Computed values

r2SCAN on r2SCAN+rVV10 geometries run on amorphous SiO2 with 4.1 OH per nm², adsorbed product of the step O-H* + O-Sn(NMe2)3* → (O)2Sn(NMe2)2* + HNMe2 (earlier: Sn(NMe2)4 binds at O-H and loses NMe2 as HNMe2), coverage 0.69 per nm² (remark: one small patch, and a learned potential made the glass; the surface is metastable, as it has a lower form; the product may have lower forms) finished: vacuum-level shift upon adsorption (vs. the adsorbate-free surface) = -0.76 eV
r2SCAN on r2SCAN+rVV10 geometries run on hydroxylated (-111) face of monoclinic-phase HfO2 bearing 2.3 terminal and 2.3 bridging OH groups per square nanometer, adsorbed product of the step O-H* + O-HfI3* → (O)2HfI2* + HI (earlier: HfI4 binds at O-H and loses I as HI), surface coverage 0.76 nm⁻² (remark: the product may have lower forms) finished: vacuum-level shift upon adsorption (vs. the adsorbate-free surface) = 0.97 eV